G0W0@HSE06 run on GaHgSbTe (R3m), start: HSE06 finished: least direct gap by G0W0 from HSE06 = 0.33 eV, excess of the least direct gap over the band gap by G0W0 from HSE06 = 0.00 eV